Calculated properties

r2SCAN run on Sc4C3 [I-43d], Bi-on-Sc substitution (BiSc), 1 out of 16 finished: unit cell dimension a = 7.280 Å, average distance from the impurity site to the 3 nearest atoms = 2.334 Å, lattice volume change on a per-atom basis = 2.558 %
r²SCAN+rVV10+SOC run on Mg2Pt5Sb [Pbam] finished: DOS within ~0.4 eV of E_F = 0.353 states/eV per atom
r2SCAN run on ordered In1.5Ga1.5Se4 [R-3m], neutral Ga-on-Se antisite defect (GaSe) (next to 2 Ga and 2 In), supercell size: 28 atoms finished: average outward movement of the atoms coordinating the defect site = -0.091 Å, max. displacement of host atoms = 0.522 Å
PBEsol run on DyWB4 [Pbam], (010) slab, 5.8 Å thick finished: γ_surf = 2.84 J m⁻²
PBEsol run on ordered Mg0.4Cd0.6Se0.6Te0.4 [R3m] finished: lowest Γ-point phonon frequency excluding acoustic modes (imaginary reported as negative) = 22.01 1/cm
WC run on Mg4PdZn2 [R-3m], (0001) slab, 21.6 Å thick (remark: doubtful: it includes the strain energy of another functional's geometry) finished: γ_surf = 0.79 J m⁻²
PBEsol run on MnRhCoZn [F-43m] finished: net magnetic moment μ = 0.81 μB per atom
r2SCAN run on Mo3Pd13 [Amm2], Ni-on-Pd substitution (NiPd) (site 1 of 7), 1 out of 26 finished: unit cell dimension a = 7.638 Å, lattice parameter b = 7.887 Å, lattice constant c = 7.860 Å, average distance from the impurity site to the 12 nearest atoms = 2.720 Å, lattice volume change on a per-atom basis = -0.801 %
r2SCAN run on CaRhCu4 [F-43m] finished: unit cell dimension a = 6.965 Å
r²SCAN+D3(BJ) run on Te [P212121], Bi substituting for Te (site 2 of 4), 1 in 32 finished: substitutional energy = 0.33 eV
HSE06 run on SrTaNO2 [P4mm], neutral missing Sr atom (VSr), supercell size: 30 atoms (remark: doubtful: the run may have ended in a false, metastable or unconverged electronic or spin state) finished: calculated maximum bandgap in the neighbourhood of the Fermi energy = 1.895 eV, calculated HOMO-LUMO gap = 0.000 eV; vs measured: undoped SrTaNO2 (I4/mcm): band gap = 2.1 eV
HSE06 run on ordered Si0.5Ge0.1Sn0.4 [I-4m2], P-on-Si substitution (PSi) (site 3 of 3), 1 out of 15 finished: calculated maximum bandgap in the neighbourhood of the Fermi energy = 0.429 eV, calculated HOMO-LUMO gap = 0.000 eV
LDA run on Ta2AuAl [P4/mmm], (110) slab, 8.1 Å thick (remark: doubtful: it includes the strain energy of another functional's geometry) finished: γ_surf = 2.42 J m⁻²
LDA run on Ni6CoPt [P-6m2] (remark: doubtful: it includes the strain energy of another functional's geometry) finished: ΔH_f = 0.03 eV atom⁻¹
BEEF-vdW run on BaIrGa6 [P4/mmm], neutral Ga-on-Ir antisite defect (GaIr), pure-element reservoirs, 32-atom supercell (remark: doubtful: it includes the strain energy of another functional's geometry) finished: formation energy = 1.04 eV
PBEsol run on MoNi4 [I4/m], (101) surface, 8.9 Å film finished: γ_surf = 3.12 J m⁻²
LDA run on Ga5N4As [R3m], neutral interstitial O atom (O(i)), pure-element reservoirs, 30-atom supercell (remark: doubtful: it includes the strain energy of another functional's geometry) finished: formation energy = -1.97 eV
PBEsol run on LaRhNiSi2 [I-4m2] finished: DOS within ~0.4 eV of E_F = 0.789 states/eV per atom
GW (G0W0@r²SCAN) run on Rb2GeAs2 [Ibam] finished: calculated maximum bandgap in the neighbourhood of the Fermi energy = 1.843 eV, calculated HOMO-LUMO gap = 1.843 eV
HSE06 run on InGaTe3 [C2], (100) surface, 19.1 Å film (remark: doubtful: the cell's symmetry or starting geometry may have kept it from a lower structure) finished: average nearest-neighbor distance ⟨d_NN⟩ = 2.639 Å, film thickness measured between the outermost atomic centers = 18.64 Å, min. internuclear distance = 2.501 Å
r2SCAN run on Pd2P2O7 [C2/c], Cu-on-Pd substitution (CuPd) (site 2 of 2), 1 out of 8 finished: net spin magnetic moment per cell = 1 μB, maximum site-projected spin moment = 0.718 μB
BEEF-vdW run on LaY3In2 [Pmc21], (110) slab, 4.7 Å thick finished: DOS within ~0.2 eV of E_F = 1.305 states/eV per atom
HSE06 run on LiLa2FeO6 [R-3], Au-on-Li substitution (AuLi), 1 out of 4 (remark: not the ground state; doubtful) finished: calculated maximum bandgap in the neighbourhood of the Fermi energy = 1.781 eV
PBEsol run on Hf3Sc3Rh4In6 [Amm2] finished: volume per atom = 19.2 Å3/atom